YGaCO (R-3m), fixed YAlCO cell
functional: DFT-r2SCAN
bulk modulus K: 175 GPa

PbSiGe2 (Pmm2)
functional: DFT-PBEsol
bulk modulus K: 55 GPa

Ag2NiAl4 (R-3m)
functional: DFT-PBEsol
bulk modulus K: 114 GPa

CaSnN2 (Pmmn)
functional: DFT-r2SCAN
bulk modulus K: 104 GPa

LaYMn2Al6 (Fm-3m)
functional: DFT-r2SCAN
bulk modulus K: 93 GPa

Ba2MgZnN (P4/mmm)
functional: DFT-PBEsol
bulk modulus K: 40 GPa

ordered Si0.5Ge0.5 (P3m1)
functional: DFT (LDA)
bulk modulus K: 86 GPa

Rb2Sn3Te5 (C2/m)
functional: PET-MAD-S 1.6 (machine-learned potential)
bulk modulus K: 17 GPa

Lu2GeSe (R-3m), fixed Lu2SiSe cell
functional: DFT-r2SCAN
bulk modulus K: 76 GPa

Ba4Zn6TlCdSn8 (I-42m)
functional: PET-OMat-S (machine-learned potential)
bulk modulus K: 40 GPa

SnMoSSe3 (Pm)
functional: r2SCAN+rVV10
bulk modulus K: 37 GPa

ZrPdGe2 (P4/nmm)
functional: MACE-MPA-0 (machine-learned potential)
bulk modulus K: 124 GPa

W3Pb (Pm-3n), fixed W3Ge cell
functional: PET-OMAD-S (machine-learned potential)
bulk modulus K: 394 GPa

Ca6CrSO7 (F-43m)
functional: DFT-PBEsol
bulk modulus K: 100 GPa

AgZn5 (P-62m)
functional: DFT (LDA)
bulk modulus K: 139 GPa

Cs4MgCdGe2 (C2/m), fixed Cs4MgCdPb2 cell
functional: DFT-PBEsol
bulk modulus K: 6 GPa